Computed values

| compound | system | theory | remark | calculated centroid of the majority-spin Sn s-derived in-gap level, measured from the valence band maximum [eV] | calculated majority-spin Sn s in-gap band minimum relative to the VBM [eV] | calculated E_top of the majority-spin Sn s gap level − E_VBM [eV] | percent occupancy of the majority-spin Sn s level in the forbidden gap [%] | fraction on the tin atom of the majority-spin Sn s level in the gap [%] |
|---|---|---|---|---|---|---|---|---|
| hexagonal AlN (P63mc) with Sn substituting for 2.78% of the Al atoms (1.3×10²¹ cm⁻³) | periodically doped with neutral impurities, r2SCAN cell parameters from before doping, excluding SOC | HSE06 on r2SCAN geometries | not checked against measurements | 3.95 | 3.80 | 4.00 | 100 | 33 |